The (010) surface of La2Rh5B4 (Fmmm) (ending in half a plane of La2Rh over 2 B) was studied in DFT-r2SCAN, where its work function φ equals 2.7 eV.
The (0001) facet of Ba3CaIr2O9 (P-3m1) (terminated by a half-occupied layer of Ca over Ba) was studied in DFT-r2SCAN, where its work function φ equals 1.9 eV.